First-principles data

| compound | space group | case | functional | remark | result |
|---|---|---|---|---|---|
| amorphous phase of In-Ga-Zn-O with 10:1:1 cation stoichiometry | - | O atom (bonded to 2 In, 1 Ga and 1 Zn; 2.92 Å from the defect) at an O vacancy holding one H (charge -1; as H on metal; the missing O was bonded to 3 In; nearest metals Ga at 1.6 Å, In at 2.1 Å, In at 2.1 Å, In at 2.2 Å and In at 3.9 Å) | HSE06 on r²SCAN geometries | such values missed their lab check; a learned potential made the glass; it may ionize in a larger cell; metals trap two of the electrons, and in HSE06 such forms are almost never as stable as charge +1 | quadrupole coupling C_Q of ¹⁷O 2.70 MHz |
| (2×1)-reconstructed Si₀.₅Ge₀.₅(100) with each dimer atom capped by a single H | - | C atom (in C2H6Al; bonded to 3 H and Al; one of 2 alike) of reacted AlMe3 (split into C2H6Al (on Ge) and CH3 (on Si)), surface coverage 0.82 nm⁻² | r²SCAN+rVV10 | one random arrangement of the alloy; other products may be lower | shortest bond length C-H 1.09 Å; longest bond length C-H 1.10 Å; bond length C-Al 1.95 Å; height above the adsorbate-free surface's top heavy atom 3.1 Å |
| gas-phase reaction TaF5 + H2O → TaF4(OH) + HF | - | - | PBE0-D3(BJ) | not checked against measurements; the saddle lies below the separated products; the barrier from the reactants' complex may be much higher | activation enthalpy at 298 K (one step, from separated reactants) 2.3 kJ/mol; activation entropy at 298 K and 1 bar (one step, from separated reactants) -142 J/(mol K) |
| 5-atom Cu cluster on hydroxylated monoclinic HfO2(-111), with 2.3 terminal OH and 2.3 bridging OH per nm² | - | most stable configuration found, no reaction with the surface | rev-vdW-DF2 | the same calculation in r2SCAN+rVV10 missed its lab check; the flat form isn't level | binding energy per atom against isolated adatoms (positive if bound) 1.21 eV; energy to detach one atom as an isolated adatom 0.89 eV; energy per atom relative to the bulk metal 1.32 eV; binding energy per atom against free atoms (positive if bound) 2.28 eV; energy to split into adsorbed clusters of 3 and 2 atoms 0.90 eV |
| cleavage of adsorbed SiClN(C(CH₃)(NCH₃))(CH₃) into surface-bound N,N'-dimethylacetamidinate and SiCl on the nickel-terminated (100) face of delta-Ni₂Si (axes chosen so that b < a < c) | - | Me-amd: N,N'-dimethylacetamidinate | rev-vdW-DF2 | - | N-Si distance in the transition state (breaking bond) 2.82 Å; magnitude of the transition state's imaginary frequency (rigid slab) 113 cm-1; net Bader charge on the adsorbate in the transition state -0.06 e; zero-point correction to the forward barrier -0.01 eV |
| gas-phase dissociation WO2(NMe2)2 → WO(NMe2)2 + O | - | - | r²SCAN-D4//ωB97X-D3(BJ) | not checked against measurements | bond dissociation energy at 0 K 7.44 eV |
| low quartz (silicon dioxide) | - | Li interstitial (Liᵢ), net magnetization 0 μB (q = +1), 1 μB (q = 0) | HISS | one charge is never the lowest (negative U); such values missed their lab check | vertical photoionization energy (electron release from charge 0) 3.95 eV; vertical emission energy if radiative (hole capture at charge 0) 5.03 eV |
| bare (110)-oriented tungsten surface | - | surface W atom (bonded to 10 W, and to Br of the adsorbate; level with the adsorbate-free surface's top heavy atom; one of 2 alike) beside reacted HBr (split into Br (on W) and H (on W)), surface coverage 0.88 nm⁻² | r²SCAN on r²SCAN+rVV10 geometries | other products may be lower | Bader charge of W (ground state) 0.09 e; Bader charge of W (with the core hole, counting its charge) -0.48 e |
| reaction Mo((CH3)3CN)* → Mo* + (CH3)3CN* on Mo/N-terminated β-Mo2N(001) | - | - | RPBE//rev-vdW-DF2 | this method puts whole depositions too far uphill; the program warned about an electronic state | reaction energy (each species adsorbed separately) 0.61 eV |
| IGZO | R3m, #160 | Cr dopant on an In site (CrIn) | DFT (r2SCAN) | this charge state isn't settled | distance from the Cr atom to its nearest neighbour, O (charge +3) 1.74 Å; displacement of the Cr atom from the lattice site (charge +3) 0.25 Å; distance from the Cr atom to its nearest neighbour, O (charge +2) 1.74 Å; displacement of the Cr atom from the lattice site (charge +2) 0.17 Å; distance from the Cr atom to its nearest neighbour, O (charge +1) 1.93 Å; displacement of the Cr atom from the lattice site (charge +1) 0.01 Å |
| thermal ALD of WSi2 on Si-terminated tetragonal WSi2(112) from WCl5, then SiH4 | - | doses: 10 Pa for 2 s then 100 Pa for 10 s, with 5 s purges | a mean-field microkinetic model on optB88-vdW//rev-vdW-DF2 (worse than guessing on published processes) | this model missed its lab check; some by-products' volatility is assumed; saturation is unsure, as dense layers rebuild the surface; a dose's limit may be the assumed depth at some temperatures | lowest temperature of the ALD window (scanned from 50 to 400 °C) 325 °C; highest temperature of the ALD window (scanned from 50 to 400 °C) 400 °C |
| (Zn, Mo)-codoped w-GaN with Zn on 25% and Mo on 8.33% of cation sites | - | stress-free, Ga₃₂Zn₁₂Mo₄N₄₈ SQS supercell, one configuration | hybrid DFT (HSE06) | not checked against measurements | longitudinal sound speed along c at open circuit 7.28 km/s |
| defect complex of an oxygen vacancy and an added nitrogen atom near the a-HfO₂/a-InGaZn₄O₇ heterointerface | - | a-HfO₂ side of interface 1, d = 0.2 Å | hybrid DFT (HSE06) | one site in one model; this method missed its lab check | isotropic N-14 hyperfine coupling of the atom with the most spin (charge state +3) 25.3 MHz |
| OSG (SiCOH) with a Si-CH₂-Si to Si-O-Si ratio of 1:3 (Si₃₂C₁₆O₄₈H₃₂ cell) | - | one CH4 molecule | PBE0-D3(BJ) on r²SCAN+rVV10 geometries | not checked against measurements; the glass is a bond-switching model; in some cells one of the path's saddles is unconfirmed, so the barrier may be too low | barrier to permeation (highest point of the easiest path through the glass, relative to the free gas, median over 5 cells) 0.82 eV; barrier to diffusion (highest point of the easiest path through the glass, relative to the lowest site, median over 5 cells) 1.13 eV |
| loss of one F atom from adsorbed CH₃F to the Al/Ir-terminated IrAl(110) surface, leaving CH₃* and F* | - | - | harmonic transition-state theory on rev-vdW-DF2 | this method missed its lab check on barriers | log10 of the forward rate constant in s⁻¹ (200 °C) 4.0; log10 of the forward rate constant in s⁻¹ (300 °C) 5.6; log10 of the forward rate constant in s⁻¹ (400 °C) 6.8; log10 of the backward rate constant in s⁻¹ (300 °C, per site at unit coverages) -4.0; log10 of the reaction probability per collision from the gas (300 °C) -6.9 |
| oxygen vacancy (V_O) close to the interface between amorphous HfO₂ and amorphous Al₂O₃ | - | 5.5 Å into the amorphous HfO2 from interface 1, total charge +2, reaction: H in the O vacancy + H on a nearby anion → the vacancy + H2 | hybrid DFT (HSE06) | one path at one site in one model; the reactants have a lower arrangement; not checked against measurements | forward barrier 0.25 eV; reaction energy (final less initial state) 0.00 eV |